First-principles data

monoclinic Al7Ti3(110) slab (C2/m, monoclinic), d_slab = 11.2 Å by DFT (LDA) (remark: doubtful: it includes the strain energy of another functional's geometry) => surface energy 1.96 J/m2